First-principles data

## OH-terminated α-cristobalite SiO₂(101) with 4.9 single Si-OH groups per nm², gain peak (mostly the symmetric C-H stretch of CH3 bonded to N) in the infrared difference spectrum (after less before, reacting groups only, field normal to the surface, 20 cm-1 line width) of the step O-HfCl3* + Me2NNH2 → O-HfCl2(NHNMe2)* + HCl (earlier: HfCl4 binds at O-H and loses Cl as HCl), supercell cross-section 1.6 nm²
r²SCAN+rVV10 results
remark: such values missed their lab check in r2SCAN+rVV10; the product may have lower forms
harmonic wavenumber: 2994 cm-1